| crystal | space group | system | method | remark | result |
|---|---|---|---|---|---|
| BaSr<sub>2</sub>Si<sub>3</sub>N<sub>6</sub> | P2<sub>1</sub>/c | - | r2SCAN+rVV10 | - | bulk modulus B 111 GPa |
| ZnGaAl2SiN5 | P21 | Hf on Al's site | a hydrogen-like model (on r2SCAN's band mass) | a hydrogen-like estimate | deepest defect level from the nearest band edge (HSE06) 0.06 eV; Hf donor level below the conduction band minimum (HSE06) 0.06 eV |